Calculated properties

| formula | symmetry | functional | CIELAB lightness L* | CIELAB red-green coordinate a* | yellowness (b*) | C* |
|---|---|---|---|---|---|---|
| Zr4As3P | P-3m1 | r2SCAN meta-GGA | 75 | 2 | 9 | 9 |
| ThCr2Si2-type BaPd2As2 | I4/mmm | r2SCAN meta-GGA | 76 | 0.00 | 9 | 9 |
| zirconium iridium carbide Zr₄IrC₂ | Cmcm, #63 | r2SCAN meta-GGA | 74 | 3 | 5 | 6 |
| PtAuZn2 | P4/mmm | r2SCAN meta-GGA | 82 | 9 | 12 | 15 |
| lanthanum rhodium germanide LaRh₄Ge₆ | I4̄2m, #121 | r2SCAN meta-GGA | 77 | -3 | 1 | 3 |
| zirconium rhodium silicide Zr₂Rh₁₂Si₇ | P3̄, #147 | r2SCAN meta-GGA | 80 | -1 | 5 | 5 |
| Ca-Pd-Au-In compound Ca₂Pd₂Au₅In | P4/mbm, #127 | r2SCAN meta-GGA | 81 | 5 | 8 | 10 |
| Sc-Ni compound Sc₃Ni₄ | R3̄, #148 | r2SCAN meta-GGA | 78 | 2 | 2 | 3 |
| LaZr8 | I4/mmm | r2SCAN meta-GGA | 82 | 1 | 3 | 3 |
| La3RhSe2 | I4/mmm | r2SCAN+rVV10 | 58 | 2 | -6 | 7 |
| A15 V₃Sb | - | r2SCAN meta-GGA | 83 | 1 | 0.00 | 1 |
| La-In-Al compound La₃In₂Al₄ | C2/m, #12 | r2SCAN meta-GGA | 73 | 2 | -2 | 2 |